- amorphous SiO2 with 4.1 OH per nm², reaction [C2H2N3]* + Ru(EtCp)2 → EtCp* + [C2H2N3]Ru(EtCp) (Ru(EtCp)2 = bis(ethylcyclopentadienyl)ruthenium) at a full inhibitor layer of 1,2,4-triazole (bound by triazole + OH* → C2H2N3* + H2O; 3.4 per nm²), 1.45 nm² cell, gas at 10 Pa: transition-state theory on optB88-vdW//r²SCAN+rVV10 (remark: not checked against measurements; one patch of a glass that a learned potential made; the by-product is still bonded; the slab has a lower form; with estimated vibrations) activation energy from the local Arrhenius slope for gaseous product desorption at 250 °C 1.21 eV, 250 °C desorption rate constant of the gaseous product, as log10(k/s⁻¹) 7.5